Calculated properties

near-interface Cu_Ga in an a-Al2O3/a-InGa3Zn2O8 stack, 0.4 Å from interface 1 in a-InGa3Zn2O8, coordinated by 4 O by HSE06 hybrid DFT (remark: one site in one model; a broken-symmetry spin state; its depth differs with its charge; this method missed its lab check) -> isotropic O-17 hyperfine coupling of the atom with the most spin (charge state +4) -42.5 MHz
interstitial O near the interface of amorphous HfO2 on monolayer MoS2, 0.4 Å into the monolayer MoS2 from interface 1, bonded to 3 Hf at charge +1, bonded to 3 Hf at charge -2 by HSE06+D3(BJ) (remark: one site in one model; the defect moves or rebonds away from this site; its depth differs with its charge; this method missed its lab check) -> isotropic O-17 hyperfine coupling of the atom with the most spin (charge state +1) -52.9 MHz
Ga replacing Si near the amorphous SiO2/amorphous InGaZnO4 interface (structural model 2), 2.8 Å from interface 1 in a-SiO2, coordinated by 4 O by HSE06 hybrid DFT (remark: one site in one model; this method missed its lab check) -> isotropic O-17 hyperfine coupling of the atom with the most spin (charge state 0) -90.0 MHz